Calculated properties

Pd6AuIn5(001) surface (Immm, No. 71), t_film = 13.6 Å by PET-MAD-S 1.6 (machine-learned potential) -> surface energy γ 0.98 J m-2
Hf2C (Fd-3m, No. 227), point defect Ti_Hf, 1 out of 32 by GGA-PBEsol -> electronic DOS in a window of about ±0.4 eV centered on the Fermi energy 0.380 states/eV per atom
Cd5S4Se(11-20) surface (R-3m, No. 166), t_film = 5.8 Å by r²SCAN -> nearest-neighbor distance averaged over all atoms 2.686 Å, extent of the slab's atomic coordinates along the surface normal 4.064 Å, minimum interatomic distance 2.631 Å
Ni2HfSi(001) surface (Pmma, No. 51), t_film = 12.1 Å by GGA-PBEsol -> surface energy γ 2.70 J m-2
Sr2TaNO3 (Cmcm, No. 63) by GGA-PBEsol -> computed bandgap energy 0.97 eV
PdSnSe3 (P21/m, No. 11) by v2-sregTM -> electronic DOS in a window of about ±0.2 eV centered on the Fermi energy 0.415 states/eV per atom
Pt2CuIn4 (R-3m, No. 166) by GGA-PBEsol -> elastic stiffness constant C33 159.1 GPa, elastic stiffness constant C44 32.39 GPa, Poisson's ratio (Hill) 0.403, polycrystalline longitudinal elastic wave velocity v_l 3.415 km/s, polycrystalline transverse sound velocity 1.379 km/s, Debye temperature from elastic wave velocities 170.0 K
Fe4Co5Ni7 (P2/m), Zn substituting for Fe (site 4 of 4), 1 in 8 by r²SCAN -> lattice constant a 5.010 Å, b lattice parameter 4.953 Å, lattice parameter c 7.047 Å, mean dopant-site bond length (CN = 12) 2.507 Å, change in average atomic volume 0.200 %
TiNb3 (Fm-3m, No. 225), neutral point defect V_Nb (next to 4 Nb and 4 Ti), periodic cell with 32 atoms by HSE -> electronic DOS in a window of about ±0.4 eV centered on the Fermi energy 1.226 states/eV per atom
ZrTi4N2 (R-3m, No. 166), neutral point defect Zr_Ti (site 1 of 2), periodic cell with 28 atoms by r²SCAN -> electronic DOS in a window of about ±0.4 eV centered on the Fermi energy 0.841 states/eV per atom
beryllium diphosphide (BeP2) (P21/c, No. 14), (001) surface, t_film = 3.4 Å by HSE -> surface energy γ 0.87 J m-2
TiTaRu2 (Cmmm, No. 65), neutral point defect V_Ta (next to 8 Ru, 4 Ta and 2 Ti), 24-atom host supercell, chemical potentials taken from the elemental phases by rev-vdW-DF2 (remark: doubtful: it includes the strain energy of another functional's geometry) -> formation energy 1.31 eV
Y3AgZn2 (P4/mmm, No. 123) by vdW-DF2 (remark: doubtful: it includes the strain energy of another functional's geometry) -> formation enthalpy -0.38 eV/atom
Y4GaAsS2 (P2/m, No. 10), neutral point defect Ga_S (site 1 of 2), periodic cell with 32 atoms by mTASK -> electronic DOS in a window of about ±0.4 eV centered on the Fermi energy 0.303 states/eV per atom
LiC2H3O5 (P1, No. 1), point defect N_O (site 4 of 5), 1 out of 20 by SOGGA -> computed width of the largest electronic gap close to E_F 2.942 eV, computed E_LUMO − E_HOMO 0.101 eV
BaLaAu2Sn2(11-20) surface (P-3m1, No. 164), t_film = 9.6 Å by r2SCAN+SOC -> electronic DOS in a window of about ±0.2 eV centered on the Fermi energy 0.419 states/eV per atom